Computed values

When Yb₂Ni₄SnPb (space group P4/mmm) is calculated with r2SCAN meta-GGA (remark: doubtful: the average over energy may be far from the value at the Fermi level itself, and can even change the other way), the density of states within about 0.4 eV of the Fermi energy is 3.610 states/eV per atom.